Calculated properties

Calculations on hexagonal TiPdGe (space group P-62m) with DFT-HSE06 yield a density of states within about 0.4 eV of the Fermi level of 0.343 states/eV per atom.
Calculations on orthorhombic Ti2TaSi6 (space group C222) with DFT-PBEsol yield a density of states within about 0.4 eV of the Fermi level of 0.311 states/eV per atom, a shear modulus (Hill average) of 141.4 GPa, a Young's modulus (Hill average) of 331.8 GPa, a highest zone-centre vibration of the computed cell of 408.1 cm⁻¹, a Poisson's ratio (Hill average) of 0.173 and a longitudinal speed of sound in a polycrystal of 7.801 km/s.
With DFT-HSE06, we obtain for trigonal AuAg2In (space group P-3m1) (remark: doubtful) a density of states within about 0.4 eV of the Fermi level of 0.233 states/eV per atom.
Calculations on orthorhombic BaZn2Ga5 (space group Immm) with DFT-r2SCAN yield a density of states within about 0.4 eV of the Fermi level of 0.252 states/eV per atom.
Calculations on the point defect Ge(Ga)^0 in tetragonal LaZn2GaGe (space group P4/nmm) (40-atom supercell) with BLYP yield a density of states within about 0.4 eV of the Fermi level of 0.282 states/eV per atom.
With r2SCAN+SOC, we obtain for the point defect Ge(As) in tetragonal BaTaRuAs2 (space group I-4m2) (1-in-10 replacement) a density of states within about 0.4 eV of the Fermi level of 0.455 states/eV per atom.
With DFT-HSE06, we obtain for the point defect Vac(Ti)^0 (site 3 of 5) in monoclinic ordered Zr0.25Ti1.75C (space group Pm) (36-atom supercell) a density of states within about 0.4 eV of the Fermi level of 0.425 states/eV per atom.
With TM, we obtain for a neutral Pd vacancy (11-fold site) in CaPd6As4 (space group P-6m2) (33-atom cell) a density of states within about 0.4 eV of the Fermi level of 0.529 states/eV per atom.